Calculated properties

According to DFT-r2SCAN, TiRh<sub>2</sub>Ge<sub>2</sub> (I4/mmm) (under biaxial strain of +3% in the (001) plane) has a strain normal to the (001) plane of -2.545 %.